First-principles data

Crystal & Symmetry & Theory & Result \\
\hline
Cd$_{3}$GaIn$_{2}$P$_{3}$Se$_{3}$ & Cm & HISS & K$_{0}$ 67 GPa \\
Ag2CdSiTe4 & I-42m & r2SCAN+rVV10 & formation enthalpy -0.2 eV/atom \\
magnesium lutetium oxide MgLu$_{2}$O$_{4}$ & Imma & HSE06 hybrid DFT & K$_{0}$ 144 GPa \\
vanadium tantalum niobium carbide VTaNbC$_{3}$ & P4mm & DFT (PBEsol) & DOS within ~0.4 eV of E$_{F}$ 0.450 states/eV per atom; VRH shear modulus G 213.2 GPa; Young's modulus (Voigt–Reuss–Hill average) 524.2 GPa; single-crystal elastic constant C11 601.7 GPa; single-crystal elastic constant C12 239.2 GPa; single-crystal elastic constant C13 136.4 GPa \\
Sr2Ca2Sb2S & I4/mmm & r2SCAN meta-GGA & direction-averaged hole mass m$_{h}$ (harmonic mean) 0.407 m₀ \\
Y2Au3Zn & R-3m & r2SCAN meta-GGA & crystallographic density D$_{x}$ 11.37 g/cm³; average nearest-neighbor distance 2.850 Å; lattice parameter a 5.708 Å; unit-cell parameter c 12.95 Å; average distance from the Au site to its 12 nearest neighbors 3.026 Å \\
KRb₃Br₂Cl₂F₄ & Amm2 & r2SCAN meta-GGA & volume 25 Å³/atom \\
AsCo$_{2}$O$_{8}$P & P-1 & HSE06+D3(BJ) & K$_{0}$ 98 GPa \\